First-principles data

With GGA-PBEsol, we obtain for the (101) CuAuPt$_4$ surface (space group P4/mmm) (10.7 Å thick layer) a density of states within about 0.2 eV of the Fermi level of 1.198 states/eV per atom. Calculations on the (010) surface of Ru3Pt2Ni (space group Cm) (5.4 Å film) with r²SCAN yield a density of states within about 0.2 eV of the Fermi level of 1.101 states/eV per atom, a spin polarisation near the Fermi level of -2.34 % and a largest spin moment on one atom of 1.517 μB. Calculations on the (311) L12 GaFe$_3$ surface (6.5 Å thick layer) with HSE yield a density of states within about 0.2 eV of the Fermi level of 0.306 states/eV per atom, a spin polarisation near the Fermi level of -16.74 % and a largest spin moment on one atom of 3.217 μB. Calculations on the (10-11) Cr$_2$Ti$_2$C$_3$ surface (space group R-3m) (10.1 Å thick layer) with r²SCAN yield a density of states within about 0.2 eV of the Fermi level of 0.525 states/eV per atom, a spin polarisation near the Fermi level of 17.22 % and a largest spin moment on one atom of 1.791 μB. Calculations on the (010) IrTi$_4$Zr surface (space group C2/m) (9.0 Å thick layer) with SG4 yield a density of states within about 0.2 eV of the Fermi level of 1.333 states/eV per atom. Calculations on the (10-10) surface of Mg3PdAl3Ge2 (space group P-62m) (5.8 Å film) with HSE yield a density of states within about 0.2 eV of the Fermi level of 0.231 states/eV per atom. With DFT-LDA, we obtain for the (10-10) InCuSc surface (space group P-62m) (19.0 Å thick layer) (remark: doubtful) a density of states within about 0.2 eV of the Fermi level of 0.568 states/eV per atom. With optB86b-vdW, we obtain for the (100) AlGaAu$_2$Ba surface (space group P4/nmm) (9.2 Å thick layer) a density of states within about 0.2 eV of the Fermi level of 0.692 states/eV per atom. Calculations on a slab model of the (100) surface of CoIr$_4$Ru$_4$ (film thickness ~8 Å, plane indexed on the ordered lattice) with DFT-LDA yield a density of states within about 0.2 eV of the Fermi level of 1.448 states/eV per atom, a spin polarisation near the Fermi level of -1.16 % and a largest spin moment on one atom of 0.108 μB. With r²SCAN, we obtain for a (11-20) film of BaAuGe (about 9 Å thick (on the ordered crystal's own axes), with Sr for the outermost Ba) a density of states within about 0.2 eV of the Fermi level of 0.905 states/eV per atom. With GGA-PBEsol, we obtain for the (010) Ga$_2$Hf surface (space group Cmmm) (12.7 Å thick layer) a density of states within about 0.2 eV of the Fermi level of 0.327 states/eV per atom. With DFT-LDA, we obtain for the (100) Ga$_2$AgSc$_2$ surface (space group P4/mbm) (10.1 Å thick layer) a density of states within about 0.2 eV of the Fermi level of 0.979 states/eV per atom.